InGaZnO$_{4}$ (P2/m), Va$_\text{Ga}$–Hf$_\text{In}$, Ga and Zn ordered in rows, charge -1, spin 1/2, on the In site with 6 O at a mean 2.19 Å, about C1 symmetry, nucleus: Zn with 4 O at 1.95 to 2.00 Å, 1.96 Å from the atom with the most spin, the higher in isotropic coupling's size of 2 such | r²SCAN on HSE06 geometries | spin-up minus spin-down electron count in the atom's Voronoi cell: 0.017 electrons